First-principles data

## isolated neutral C–O atom pair, lowest-energy spin-unrestricted solution found
scalar-relativistic CCSD(T) results
remark: unlike r2SCAN's
N↑ − N↓ at 0.05 Å separation: 0.00
N↑ − N↓ at 0.25 Å separation: 0.00
N↑ − N↓ at 0.3 Å separation: 0.00

## an isolated pair of neutral Nb and Ba atoms, lowest electronic state found, spin-unrestricted
scalar-relativistic r2SCAN results
N↑ − N↓ at 1.5 Å separation: 3
N↑ − N↓ at 1.6 Å separation: 3
N↑ − N↓ at 1.8 Å separation: 3
N↑ − N↓ at 2 Å separation: 1
N↑ − N↓ at 2.2 Å separation: 5

## an isolated pair of neutral Tc and Cd atoms, lowest electronic state found, spin-unrestricted
scalar-relativistic Hartree-Fock results
remark: unlike r2SCAN's
N↑ − N↓ at 0.45 Å separation: 5
N↑ − N↓ at 0.6 Å separation: 3
N↑ − N↓ at 0.7 Å separation: 3
N↑ − N↓ at 1.4 Å separation: 3
N↑ − N↓ at 1.5 Å separation: 3
N↑ − N↓ at 1.6 Å separation: 5

## isolated neutral Ag–Cs atom pair, lowest-energy spin-unrestricted solution found
scalar-relativistic r2SCAN results
remark: spin-contaminated, so the true ground state's may differ
N↑ − N↓ at 0.6 Å separation: 2

## isolated neutral Ge–Cd atom pair, lowest-energy spin-unrestricted solution found
scalar-relativistic PBE0 results
remark: the basis may hold a barely bound electron too tightly; unlike r2SCAN's
N↑ − N↓ at 0.35 Å separation: 2

## an isolated pair of neutral Zn and Ag atoms, lowest electronic state found, spin-unrestricted
scalar-relativistic LDA results
remark: unlike r2SCAN's
N↑ − N↓ at 0.5 Å separation: 1
N↑ − N↓ at 0.9 Å separation: 1
N↑ − N↓ at 1 Å separation: 1

## isolated neutral Te–Os atom pair, lowest-energy spin-unrestricted solution found
scalar-relativistic r2SCAN results
N↑ − N↓ at 1.6 Å separation: 0.00
N↑ − N↓ at 1.8 Å separation: 2
N↑ − N↓ at 2 Å separation: 2
N↑ − N↓ at 2.2 Å separation: 4

## isolated neutral Cd–In atom pair, lowest-energy spin-unrestricted solution found
scalar-relativistic r2SCAN results
remark: spin-contaminated, so the true ground state's may differ
N↑ − N↓ at 0.5 Å separation: 1